formula & symmetry & case & theory & remark & result \\
\hline
RhAl & Pm-3m & randomly placed Ni atoms on Rh sites, 2.8 per 100 lattice sites, or 6% of the Rh sites, atoms at rest, averaged over directions & PBEsol + Kubo-Greenwood & the extrapolation to zero broadening is over 20% unsure & residual resistivity 13.0 μΩ cm; residual resistivity per defect concentration 4.6 μΩ cm per % of sites \\
TiSi2 & Fddd & randomly placed Hf atoms on Ti sites, 24.8 per 100 lattice sites, or 74% of the Ti sites, atoms at rest, averaged over directions & PBEsol + Kubo-Greenwood & over 15% unsure, as the sampled cells differ; the extrapolation to zero broadening is over 20% unsure; unreliable and perhaps mostly an artifact, as the method gives even the perfect crystal a sizable resistivity & residual resistivity 3.5 μΩ cm; residual resistivity per defect concentration 0.14 μΩ cm per % of sites \\
Ta$_2$N & P$\bar{3}$m1 & copper atoms randomly occupying tantalum lattice sites, 12.1 defects per 100 lattice sites, i.e. 18% of the Ta sublattice, static lattice, directionally averaged & r²SCAN + Kubo-Greenwood on PBEsol geometries & - & residual resistivity 200 μΩ cm; residual resistivity per defect concentration 16 μΩ cm per % of sites \\
TiAl & P4/mmm & random distribution of interstitial nitrogen, defect-to-lattice-site ratio 5.9:100, frozen ions, orientationally averaged & LDA + Kubo-Greenwood on PBEsol geometries & not checked against measurements & residual resistivity 50.2 μΩ cm; residual resistivity per defect concentration 8.5 μΩ cm per % of sites \\
Ti$_{60}$Al$_{15}$N$_{25}$ in the amorphous state & - & rapidly cooled from the melt, vibrations excluded & LDA + Kubo-Greenwood on PBEsol geometries & the same calculation in r2SCAN missed its lab check on glasses; a learned potential made the glass & residual resistivity 205 μΩ cm \\
TiSi & Pnma & titanium atoms randomly occupying silicon lattice sites, 6.2 defects per 100 total sites or 12% of Si sites, initial moments parallel, no phonons, isotropic average, spin-up and spin-down conductivities summed & PBEsol + Kubo-Greenwood & spin mixing could raise it; may be somewhat high, as the method gives the perfect crystal a resistivity too; the host has few or slow carriers, so it may be off severalfold; relaxed without spin & residual resistivity 169 μΩ cm; residual resistivity per defect concentration 27 μΩ cm per % of sites \\
Mo & Im$\bar{3}$m & rhodium atoms randomly occupying molybdenum lattice sites, defect-to-lattice-site ratio 12.0:100, frozen ions, orientationally averaged & r²SCAN + Kubo-Greenwood on PBEsol geometries & - & residual resistivity 45.6 μΩ cm; residual resistivity per defect concentration 3.8 μΩ cm per % of sites \\
Zr3Al & Pm-3m & randomly placed Al atoms on Zr sites, 5.8 per 100 lattice sites, or 8% of the Zr sites, atoms at rest, averaged over directions & r²SCAN + Kubo-Greenwood on PBEsol geometries & - & residual resistivity 119 μΩ cm; residual resistivity per defect concentration 21 μΩ cm per % of sites \\